{"formula": "Zn6S5Se", "sg": "P-4m2, tetragonal", "xc": "GGA-PBEsol", "volume [A^3/atom]": 19.7}
{"formula": "LiInAsCl", "sg": "R3m, rhombohedral", "xc": "GGA-PBEsol", "lattice parameter along the a axis [Å]": 4.219, "cell parameter along the c axis [Å]": 20.11, "density [g/cm³]": 3.730, "mean nearest-neighbour (NN) spacing [Å]": 2.538, "closest atom–atom distance [Å]": 2.511}
{"formula": "PdPtSTe", "sg": "Pmm2, orthorhombic", "xc": "GGA-PBE", "remark": "doubtful", "density of states within about 0.4 eV of the Fermi energy [states/eV per atom]": 0.208}
{"formula": "θ-Al2O3", "case": "(100) slab, t_film = 5.8 Å", "measured": "Al2O3 (phase not stated): mean surface energy = 0.905 J/m² (polycrystal)", "xc": "SevenNet-0 (machine-learned potential)", "surface formation energy [J/m^2]": 0.55}
{"formula": "Ti2HgSn", "sg": "Pmmm, orthorhombic", "case": "(110) slab, t_film = 4.8 Å", "xc": "LDA", "density of states within about 0.2 eV of the Fermi energy [states/eV per atom]": 1.281}
{"formula": "GaAlP2", "sg": "P3m1", "case": "(11-20) surface, 7.7 Å film", "xc": "LDA", "remark": "doubtful: it includes the strain energy of another functional's geometry", "surface formation energy [J/m^2]": 0.98}
{"formula": "SnPt2S2Se4", "sg": "C2, monoclinic", "case": "sheet, 2-layer", "xc": "r2SCAN+D3(BJ)", "cleavage energy [J/m^2]": 0.33}
{"formula": "BaTaO3", "sg": "R-3m, rhombohedral", "case": "point defect La_Ta, doped with 14.3% lanthanum and biaxially strained by -2% in the (111) plane", "xc": "GGA-PBEsol", "lattice parameter along the a axis [Å]": 5.650, "cell parameter along the c axis [Å]": 7.468, "average distance from the dopant site to its 6 nearest neighbors [Å]": 2.271, "ΔV/V (per-atom volumes) [%]": 3.829}
{"formula": "ordered NaBr0.5Cl0.5", "sg": "P4/mmm, tetragonal", "xc": "GGA-PBEsol", "calculated energy band gap [eV]": 4.48}
{"formula": "rock-salt NaF", "sg": "Fm-3m", "case": "(001) surface, 4.7 Å film", "measured": "bulk NaF (NaCl structure, Fm-3m): band gap = 11.6 eV", "xc": "HSE06@PBE", "calculated energy band gap [eV]": 7.54}
{"formula": "C40 VSi2", "case": "(0001) slab, t_film = 10.5 Å", "xc": "PET-OMat-S (machine-learned potential)", "surface formation energy [J/m^2]": 1.98}
{"formula": "Sn4Si4C5Ge3", "sg": "Pm, monoclinic", "xc": "r²SCAN", "formation energy from the elements [eV atom⁻¹]": 0.47}
{"formula": "ordered Zn0.5Hg0.5S0.75Se0.25", "sg": "Pmm2, orthorhombic", "xc": "PBEsol0", "calculated energy band gap [eV]": 1.53}
{"formula": "Li2NbOsO6", "sg": "R-3, rhombohedral", "xc": "GGA-PBEsol", "formation energy from the elements [eV atom⁻¹]": -1.99}
{"formula": "TiCoCuAl", "sg": "P4mm, tetragonal", "xc": "GGA-PBEsol", "formation energy from the elements [eV atom⁻¹]": -0.37}
{"formula": "Sb3AsSe3", "sg": "R3m, rhombohedral", "xc": "r²SCAN", "lattice parameter along the a axis [Å]": 10.98, "cell parameter along the c axis [Å]": 6.811}